formula & symmetry & case & method & remark & result \\
\hline
Cu3O8Ta2 & P-1 & - & r2SCAN+U & - & density 7.54 g/cm³; energy above competing phases 23 meV/atom \\
La3FeO6 & Cmc21 & - & r2SCAN+U & - & bulk modulus 123 GPa \\
CsGa2H8Na & R-3 & - & Boltzmann equation in r2SCAN & - & mean width of the phonons, as a share of their frequency, at 300 K by the Boltzmann equation in r2SCAN 30.00 % \\
AgAlTe4Zn2 & I-42m & temperature: 300, mass of: Ag, mass: 65.4 & Boltzmann equation in r2SCAN, with Ag's mass set to 65.4 & - & share of the lattice thermal conductivity that is tunnelling between modes at 300 K by the Boltzmann equation in r2SCAN, with one element's mass changed 1.34 %; share of the heat-carrying phonons' scattering that is by four-phonon collisions at 300 K by the Boltzmann equation in r2SCAN, with one element's mass changed 21.5 %; free path beyond which half of the heat is carried at 300 K by the Boltzmann equation in r2SCAN, with one element's mass changed 159.3 nm; lattice thermal conductivity along a at 300 K by the Boltzmann equation in r2SCAN, with one element's mass changed 6.07 W/(m K); lattice thermal conductivity along b at 300 K by the Boltzmann equation in r2SCAN, with one element's mass changed 6.07 W/(m K); lattice thermal conductivity along c at 300 K by the Boltzmann equation in r2SCAN, with one element's mass changed 5.72 W/(m K) \\
As3In4P & Pmm2 & - & r2SCAN+rVV10 & - & density 5.41 g/cm³; energy above competing phases 2 meV/atom; cohesive energy 3.27 eV/atom \\
Cu4HfSe4 & I-42m & - & HSE06 & - & calculated band gap 2.44 eV \\
LaMnNbO6Sr & Pc & - & r2SCAN, quasi-harmonic to first order & - & mean linear thermal expansion at 300 K by r2SCAN 8.5 10⁻⁶/K; mean linear thermal expansion from 300 to 1000 K by r2SCAN 9.5 10⁻⁶/K; mean Grüneisen parameter at 300 K by r2SCAN 1.41; thermal pressure coefficient at 300 K by r2SCAN 3.64 MPa/K \\
HgMgSc2 & Fm-3m & - & r2SCAN+rVV10 & the magnetic order is undecided & net moment 0.00 μB per atom \\